DFT results

We ran a constant relaxation time in r2SCAN with spin-orbit coupling on MgHgIn4Se8 (space group F-43m) (temperature: 300, doping: 20) and found that its Seebeck coefficient with 10²⁰ holes per cm³ at 300 K from the bands alone is 291 μV/K.